First-principles data

Q: What does PBE give for Ag2 Cu1 Sn1 (Pm) (+1.6% uniaxial strain along [010], other dimensions held)?
A: The average DOS within approximately ±0.4 eV of the Fermi level is 0.263 states/eV per atom, the energy relative to the unstrained structure is 1.623 meV atom⁻¹ and the applied uniaxial stress (σ > 0 for tension) is 1.823 GPa.

Task: estimate the WC result for Ge1 Ir1 Mo1 Si1 (Pmm2).
Answer: average DOS within approximately ±0.4 eV of the Fermi level 0.540 states/eV per atom

Task: estimate the revPBE+D3(BJ) result for Al3 As2 In1 N2 (P3m1) (P3m1 order with 22% unlike pairs).
Answer: average DOS within approximately ±0.4 eV of the Fermi level 0.094 states/eV per atom

Q: What does LDA give for Ni3 Pd2 (Immm) (spins alternating (110) planes) (remark: doubtful)?
A: The average DOS within approximately ±0.4 eV of the Fermi level is 1.955 states/eV per atom.

Task: estimate the WC result for Cu2 Fe1 Mo1 (Pmmm).
Answer: average DOS within approximately ±0.4 eV of the Fermi level 0.780 states/eV per atom and maximum atom-resolved spin moment 1.850 μB

Q: What does PBEsol give for Al8 Ta1 Ti3 (Imm2) (-2% biaxial strain in the (010) plane)?
A: The average DOS within approximately ±0.4 eV of the Fermi level is 0.463 states/eV per atom, the energy relative to the unstrained structure is 10.16 meV atom⁻¹ and the mean biaxial stress (tension positive) is -5.186 GPa.

Q: What does r2SCAN+SOC give for Cd1 Si4 (Fmmm)?
A: The average DOS within approximately ±0.4 eV of the Fermi level is 0.295 states/eV per atom.

Task: estimate the r2SCAN result for Sc₇Cl₁₀ (heptascandium decachloride) (C2/m) (-1.5% biaxial strain in the (001) plane).
Answer: average DOS within approximately ±0.4 eV of the Fermi level 0.443 states/eV per atom

Q: What does PBE+D3(BJ) give for W3ReS4Se4 (P3m1)?
A: The average DOS within approximately ±0.4 eV of the Fermi level is 0.236 states/eV per atom.

Q: What does LDA give for Cd3 S2 Se1 (P2/m) (remark: doubtful)?
A: The average DOS within approximately ±0.4 eV of the Fermi level is 0.135 states/eV per atom.

Q: What does PBE give for Hf1 N6 Ta3 Ti2 (Pmm2) (+1.5% uniaxial strain along [001], other dimensions held)?
A: The average DOS within approximately ±0.4 eV of the Fermi level is 0.426 states/eV per atom, the energy relative to the unstrained structure is 3.484 meV atom⁻¹ and the applied uniaxial stress (σ > 0 for tension) is 6.660 GPa.

Q: What does AM05 give for Pb3SnRu2O9 (P4/mmm)?
A: The average DOS within approximately ±0.4 eV of the Fermi level is 0.432 states/eV per atom, the spin polarisation in the vicinity of the Fermi level is -10.85 % and the maximum atom-resolved spin moment is 1.086 μB.

Task: estimate the vdW-DF-cx result for S6 Se1 Sn2 Ta1 Te1 V1 (P3m1) (+1.6% biaxial strain in the (0001) plane).
Answer: average DOS within approximately ±0.4 eV of the Fermi level 0.417 states/eV per atom, spin polarisation in the vicinity of the Fermi level 39.54 % and maximum atom-resolved spin moment 1.379 μB

Task: estimate the PBEsol result for W3ZrS4Se4 (P-6m2) (-2.4% biaxial strain in the (0001) plane).
Answer: average DOS within approximately ±0.4 eV of the Fermi level 0.283 states/eV per atom

Task: estimate the PBEsol result for C1 Ge1 Si2 (Cm).
Answer: average DOS within approximately ±0.4 eV of the Fermi level 0.130 states/eV per atom

Q: What does r2SCAN+rVV10 give for Fe1 Mo2 (P-3m1) (P-3m1 order with 67% unlike pairs)?
A: The average DOS within approximately ±0.4 eV of the Fermi level is 0.709 states/eV per atom, the spin polarisation in the vicinity of the Fermi level is 17.63 % and the maximum atom-resolved spin moment is 2.535 μB.

Q: What does r2SCAN give for Co3 Ni1 Si8 (Pm-3m) (-1% uniaxial strain along [110])?
A: The average DOS within approximately ±0.4 eV of the Fermi level is 0.276 states/eV per atom, the energy relative to the unstrained structure is 0.723 meV atom⁻¹ and the applied uniaxial stress (σ > 0 for tension) is -1.962 GPa.

Task: estimate the PBEsol result for VW4Ge3Si7 (Cm) (-3.6% biaxial strain in the (100) plane, other dimensions held).
Answer: average DOS within approximately ±0.4 eV of the Fermi level 0.225 states/eV per atom, energy relative to the unstrained structure 68.42 meV atom⁻¹ and mean biaxial stress (tension positive) -24.40 GPa

Q: What does PBE give for CoCuZn4Hg4 (Cmm2)?
A: The average DOS within approximately ±0.4 eV of the Fermi level is 0.310 states/eV per atom.

Q: What does r2SCAN+rVV10 give for FeTaSe4 (P-6m2) (spins ferromagnetic)?
A: The average DOS within approximately ±0.4 eV of the Fermi level is 0.529 states/eV per atom, the spin polarisation in the vicinity of the Fermi level is -8.87 % and the maximum atom-resolved spin moment is 2.473 μB.

Task: estimate the PBEsol result for Y2Co8GaAl (Cmmm).
Answer: average DOS within approximately ±0.4 eV of the Fermi level 1.345 states/eV per atom, spin polarisation in the vicinity of the Fermi level -56.82 % and maximum atom-resolved spin moment 1.165 μB

Task: estimate the r2SCAN result for Co1 Ni3 Si4 (Pmc2₁) (+2.4% biaxial strain in the (001) plane).
Answer: average DOS within approximately ±0.4 eV of the Fermi level 0.292 states/eV per atom

Task: estimate the r2SCAN result for LiAuSb (P4222).
Answer: average DOS within approximately ±0.4 eV of the Fermi level 0.389 states/eV per atom and relative energy vs. F-43m ordering 95.53 meV atom⁻¹

Task: estimate the PBEsol result for Ge1 Se8 Si2 Sn1 (Pmmm).
Answer: average DOS within approximately ±0.4 eV of the Fermi level 0.421 states/eV per atom

Q: What does LDA give for Hf3NbSe8 (C2/m) (remark: doubtful)?
A: The average DOS within approximately ±0.4 eV of the Fermi level is 0.321 states/eV per atom.

Task: estimate the PBEsol result for NbWO4 (Pmn21) (+3% shear strain between [100] and [001]).
Answer: average DOS within approximately ±0.4 eV of the Fermi level 0.417 states/eV per atom, energy relative to the unstrained structure 3.701 meV atom⁻¹ and τ 3.490 GPa

Q: What does optB88-vdW give for C7 Ge1 Sn6 (R3m)?
A: The average DOS within approximately ±0.4 eV of the Fermi level is 0.219 states/eV per atom.

Q: What does LAK give for Mo2 N3 W1 (P-3m1) (+1.6% biaxial strain in the (0001) plane)?
A: The average DOS within approximately ±0.4 eV of the Fermi level is 0.451 states/eV per atom.

Task: estimate the SCC-DFTB (tight binding) result for Si (R-3m) (at 10 GPa).
Answer: average DOS within approximately ±0.4 eV of the Fermi level 0.469 states/eV per atom and ΔH relative to Pm-3m -4.11 meV atom⁻¹

Q: What does LDA give for Cd3 Mg1 O6 Sn2 (P4mm) (at 3 GPa)?
A: The average DOS within approximately ±0.4 eV of the Fermi level is 0.072 states/eV per atom.

Q: What does rev-vdW-DF2 give for orthorhombic palladium disulfide (remark: doubtful)?
A: The average DOS within approximately ±0.4 eV of the Fermi level is 0.158 states/eV per atom.

Task: estimate the r2SCAN+rVV10 result for Al2 As1 B4 N5 (Amm2) (remark: doubtful).
Answer: average DOS within approximately ±0.4 eV of the Fermi level 0.139 states/eV per atom